DFT results

1. gas-phase dissociation ZnH(NMe2)⁻ → ZnH⁻ + NMe2: ωB97M-V//ωB97X-D3(BJ) (remark: not checked against measurements; the ion is at best metastable) dissociation energy at 0 K 1.87 eV
2. amorphous InGaZnO4, O atom (neighbours Ga at 1.85 Å (which has 4 O), Zn at 2.05 Å (5 O), In at 2.16 Å (5 O), Zn at 2.23 Å (4 O)), defect-free, quenched sample 4, 1 eV broadening, energy scale calibrated to ZnO's measured peak: r2SCAN with a full core hole (remark: such values missed their lab check; a learned potential made the glass) onset of the O K-edge absorption (where the cross-section reaches 0.25 Mb) 532.32 eV, centroid of the O K-edge absorption (over 528 to 548 eV) 538.30 eV, peak energy of the O K-edge absorption (1st of 2 peaks) 534.8 eV, peak energy of the O K-edge absorption (2nd of 2 peaks) 542.3 eV